DFT results

Calculations on FeNi$_{4}$Zn (space group C2/m) with r²SCAN yield a resistivity × MFP, worst axis of 10.4 ×10⁻¹⁶ Ω m² and a transport spin polarization P$_{t}$ of 61 %.